DFT results

According to BEEF-vdW on rev-vdW-DF2 geometries, an ordered monolayer of the phosphonic acid C4H11O3P (R-PO(OH)2 → RPO3* + H2, R = butyl) on bare Al(111) (4.84 molecules per nm², 1 per cell) (remark: not checked against measurements; a thicker slab binds a little more weakly; the molecules pull a cation off the surface, and may etch it) has a per-molecule reaction energy ΔE_r (from the uncoated surface and gaseous reactant, ΔE_r < 0 favorable) of -3.91 eV.